Simulation summary

Task: estimate the vdW-DF2 result for VFe2NiPt [P2/c] (2 + 2 superlattice) (remark: doubtful).
Answer: net spin moment 0.77 μ_B/atom

Q: What does optB88-vdW+U give for anti-ThCr2Si2-type Gd₂BiO₂?
A: The net spin moment is 2.80 μ_B/atom.

Q: What does r²SCAN+D3(BJ) give for VSeS [No. 164] (periodic 4/4 multilayer)?
A: The net spin moment is 0.35 μ_B/atom.

Task: estimate the r²SCAN+rVV10 result for MnSeS [No. 164] (periodic 4/4 multilayer).
Answer: net spin moment 1.00 μ_B/atom

Task: estimate the PBEsol result for Rh2CoPt3 [Cmmm].
Answer: net spin moment 0.58 μ_B/atom

Q: What does vdW-DF-cx give for CoPdMnNi [No. 160] (periodic 1/1 multilayer) (remark: doubtful)?
A: The net spin moment is 0.23 μ_B/atom.

Q: What does rev-vdW-DF2 give for a sheet of FeCl2 (two layers, parallel, Cl over Fe)?
A: The net spin moment is 1.33 μ_B/atom.

Task: estimate the PBEsol result for Co₆Al₅Ge [No. 65].
Answer: net spin moment 0.12 μ_B/atom